Simulation summary

GaSb3O6 in P21 by r2SCAN+rVV10 => calculated smallest direct gap 2.63 eV
Ti$_{3}$B in P2$_{1}$/m by r2SCAN meta-GGA => ρ$_{calc}$ 4.58 g/cm3, decomposition energy ΔE$_{d}$ (compound minus competing phases) 18 meV atom⁻¹, energy of cohesion 5.49 eV atom⁻¹, density of states at the Fermi energy 0.55 per eV per atom
Fe3Rh4 in R-3 by r2SCAN meta-GGA => formation enthalpy -0.2 eV atom⁻¹
ScTiCoPd5 in P4/mmm by r2SCAN meta-GGA (remark: the magnetic order is undecided) => highest magnetic moment on any atom 1.83 μB, net magnetization 0.14 T, spin polarization ratio at the Fermi energy (absolute value) 58 %
CaLa2IrO6 in P2/c by r2SCAN meta-GGA => formation enthalpy -2.8 eV atom⁻¹
W$_{3}$Ge in P4$_{2}$/nbc, nonmagnetic calculation by r2SCAN meta-GGA => ρ$_{calc}$ 16.71 g/cm3, energy of cohesion 6.70 eV atom⁻¹, density of states at the Fermi energy 0.54 per eV per atom
CoGe$_{2}$S$_{4}$ in C2 by r2SCAN meta-GGA => net magnetization 0.0 Bohr magnetons per atom
RhZn$_{3}$Sb$_{3}$ in P$\bar{3}$, nonmagnetic calculation by r2SCAN+rVV10 => V/N 22 Å³/atom
Cs$_{9}$MgAs$_{8}$Cl$_{7}$(110) surface in P$\bar{4}$2m by r2SCAN+rVV10 (remark: perhaps lowered by a distortion) => specific surface energy 0.1 J/m^2
NiCoMoS$_{4}$ in P$\bar{4}$m2 by r2SCAN+rVV10 => formation enthalpy -0.7 eV atom⁻¹
LaMn3AlN4 in P42/m by r2SCAN meta-GGA => net magnetization 0.0 Bohr magnetons per atom
tungsten dinitride in P$\bar{6}$m2 by r2SCAN meta-GGA => ρ$_{calc}$ 12.32 g/cm3, energy of cohesion 6.21 eV atom⁻¹ [measured: WN2 (hexagonal): density 7700 kg/m³]